First-principles data

Ru$_4$OsCrV$_6$ [Immm] | DFT-r2SCAN | average distance between Os and its 8 nearest neighbours 2.575 angstrom